First-principles data

Janus SnSSe, nanosheet, N = 3 layers
functional: r2SCAN+D3(BJ)
hole effective mass (harmonic mean over directions): 0.428 m_e

palmierite-type K2PbMo2O8
functional: r²SCAN
hole effective mass (harmonic mean over directions): 1.012 m_e

Al2MnWO8 (space group Cmmm)
functional: r2SCAN+rVV10
remark: doubtful
hole effective mass (harmonic mean over directions): 2.150 m_e

Sn2PtS6 (space group C2/m), sheet, 2 layers
functional: rVV10
remark: doubtful
hole effective mass (harmonic mean over directions): 1.240 m_e

ZnHfO3 (space group R-3)
functional: HSEsol
remark: doubtful
hole effective mass (harmonic mean over directions): 1.473 m_e

Sn2TeSe6 (space group C2/m)
functional: TASK
hole effective mass (harmonic mean over directions): 0.575 m_e

ordered Zr0.5Ti0.5NiGe (space group R3m)
functional: r2SCAN+rVV10
hole effective mass (harmonic mean over directions): 0.667 m_e

YAl3N4 (space group Pm-3m)
functional: HLE16
hole effective mass (harmonic mean over directions): 0.453 m_e